Within rVV10, a P atom occupying a S lattice site in Sn3Ge2S2Se8 in P-3m1 (substitution level 1/6) is found to have a lattice parameter a of 3.884 angstrom, a c of 28.13 angstrom, a doped-site bond distance d_avg, averaged over the 3 nearest neighbours of 2.666 angstrom and a change in average atomic volume of -1.114 %. The (10-10) face of Y3Pt2AuZn3 in P-62m (slab thickness = 18.9 Å) was studied in r2SCAN, where its E_vac − EF equals 3.3 eV.